DFT results

Compound & Space group & System & Method & Remark & Result \\
\hline
MoSeS & P-6m2 & S on Mo's site, site 1d at 1/3 2/3 0.5 & r2SCAN+rVV10 with HSE06 band edges & - & number of unpaired electrons (q = +1) 1; number of unpaired electrons (q = 0) 0.00; number of unpaired electrons (q = -1) 1 \\
orthorhombic SrZrO$_{3}$ & Pnma, #62 & N replacing O (N$_\text{O}$), site 8d at 0.21 0.54 0.71 & r2SCAN with HSE06 band edges & further charges may be stable & number of unpaired electrons (q = +2) 1; number of unpaired electrons (q = 0) 1; number of unpaired electrons (q = -1) 0.00 \\
Ag$_{2}$GaAlO$_{4}$ (silver gallium aluminum oxide) & P$\bar{3}$m1, #164 & O vacancy defect (v$_\text{O}$), site 2d at 1/3 2/3 0.08 & r2SCAN with HSE06 band edges & further charges may be stable & number of unpaired electrons (q = +2) 0.00; number of unpaired electrons (q = +1) 1; number of unpaired electrons (q = 0) 0.00 \\
CuAlBr$_{4}$ (copper aluminum bromide) & P$\bar{4}$2c, #112 & Cu vacancy defect (v$_\text{Cu}$) & r2SCAN+rVV10 with HSE06 band edges & further charges may be stable & number of unpaired electrons (q = 0) 1; number of unpaired electrons (q = -1) 0.00 \\
SiSe2 & P21/c & As on Si's site, site 4e at 0.36 0.2 0.36 & r2SCAN+rVV10 with HSE06 band edges & - & number of unpaired electrons (q = +1) 0.00; number of unpaired electrons (q = 0) 1; number of unpaired electrons (q = -1) 0.00 \\
wurtzite AlAs & P6$_{3}$mc, #186 & Ge replacing As (Ge$_\text{As}$) & r2SCAN with HSE06 band edges & - & number of unpaired electrons (q = 0) 1; number of unpaired electrons (q = -1) 0.00 \\
BaB$_{2}$Se$_{6}$ & Cmce, #64 & B vacancy defect (v$_\text{B}$) & r2SCAN with HSE06 band edges & further charges may be stable & number of unpaired electrons (q = +1) 0.00; number of unpaired electrons (q = 0) 1; number of unpaired electrons (q = -1) 0.00 \\
bixbyite In$_{2}$O$_{3}$ & Ia$\bar{3}$, #206 & K replacing In (K$_\text{In}$), site 8a at 0 0 0 & r2SCAN with HSE06 band edges & - & number of unpaired electrons (q = 0) 2; number of unpaired electrons (q = -1) 1; number of unpaired electrons (q = -2) 0.00 \\